DFT results

We ran PBEsol on r²SCAN geometries on Cr_i in trigonal V2N (#162) (remark: not checked against measurements) and found that its solution energy (against bulk Cr) is 4.47 eV.

We ran RPBE on rescaled r²SCAN geometries on C_i in tetragonal Ta4N5 (#87) (most stable site, C next to 1 N, host N displaced off the lattice sites, C taken from diamond) (remark: not checked against measurements) and found that its solution energy (without zero-point energy) is 3.18 eV.

When Cr_Ta in hexagonal TaB2 (#191) is calculated with optB86b-vdW on r²SCAN geometries (remark: not checked against measurements), the solution energy (against bulk Cr and bulk Ta) is 0.94 eV.

When Zn_i in amorphous Zn2SiO4 (charge 0, mean over cells' lowest sites) is calculated with r²SCAN+rVV10 on r²SCAN geometries (remark: not checked against measurements; a learned potential made the glass; charge or spin leaves the guest in some cells), the solution energy (against bulk Zn) is 0.33 eV and the solution energy (against a free Zn atom) is -1.35 eV.

When Pt_Ti in orthorhombic TiSi (#62) (rich limits set by the pure elements or spontaneous vacancies, ignoring other compounds) is calculated with RPBE on r²SCAN geometries (remark: not checked against measurements), the solution energy (Ti-rich, Pt from bulk Pt) is 1.78 eV and the solution energy (Si-rich, Pt from bulk Pt) is 0.30 eV.

When an extra Co atom in borophosphosilicate glass with three B and two P to 14 Si (charge 0, mean over cells' lowest sites) is calculated with r2SCAN (remark: not checked against measurements; the glass is a bond-switching model), the solution energy (against bulk Co) is 2.18 eV and the solution energy (against a free Co atom) is -2.45 eV.

When an extra W atom in amorphous Zr2Al2O7 (charge +2, Fermi level at mid-gap, mean over cells' lowest sites) is calculated with HSE06 on r²SCAN geometries (remark: not checked against measurements; a learned potential made the glass), the solution energy (against a free W atom) is -5.41 eV.

When B bound to the Zr vacancy in cubic ZrN (#225) (B next to 3 N, including the vacancy's formation, B taken from α-rhombohedral B, removed Zr referred to the pure element) is calculated with r²SCAN+rVV10 on rescaled r²SCAN geometries (remark: not checked against measurements), the solution energy (without zero-point energy) is 4.94 eV.